First-principles data

Ga₄N₃As (P3m1, No. 156), uniaxial strain ε = -3% along [11̄00] | HSE06 | computed band gap 0.00 eV